compound & symmetry & method & DOS at the Fermi level [per eV per atom] \\
\hline
Sc8N5 & R-3m & r2SCAN & 0.48 \\
Sr$_2$Pt$_4$InBi$_3$ & P$\bar{4}$m2, #115 & r2SCAN+rVV10 & 0.50 \\
Fr$_2$AuO$_2$ & I4/mmm, #139 & r2SCAN+rVV10 & 0.40 \\
Sc4NiRu3 & P4/mmm & r2SCAN & 0.43 \\
Mg$_4$NiRh$_3$ & R$\bar{3}$m, #166 & r2SCAN & 0.45 \\
Cl2 F5 Ru1 & P-1, triclinic & r2SCAN+rVV10 & 0.32 \\
Zr$_3$RhPd$_2$Al$_3$ & P$\bar{6}$2m, #189 & r2SCAN & 0.56 \\
PdAgAu$_6$ & Amm2, #38 & r2SCAN & 0.31 \\
MgIrAl$_2$ & Cmcm, #63 & r2SCAN & 0.36 \\
CaLa2P & R-3m & r2SCAN+rVV10 & 0.39 \\
Sc$_2$MgFe & P4/mmm, #123 & r2SCAN & 0.77 \\
V$_2$Mo$_{13}$ & P$\bar{1}$, #2 & r2SCAN & 0.47 \\
NbCo$_5$ & F$\bar{4}$3m, #216 & r2SCAN & 0.93 \\
Zr2Co5AlB2 & P4/mbm & r2SCAN & 0.33 \\
RuCu$_4$Zn$_5$ & Pmmm, #47 & r2SCAN & 0.24 \\
Fe$_2$Pt$_3$Cu$_2$ & Cmmm, #65 & r2SCAN & 0.55 \\